crystal	functional	remark	reaction energy with each species adsorbed separately [eV]
ligand dissociation Ru(CH<sub>2</sub>C(CH)CH<sub>2</sub>)(C<sub>6</sub>H<sub>6</sub>)* → Ru(C<sub>6</sub>H<sub>6</sub>)* + CH<sub>2</sub>C(CH)CH<sub>2</sub>* on the (0001) facet of Ru	optB88-vdW//rev-vdW-DF2	this method puts whole depositions too far uphill	0.05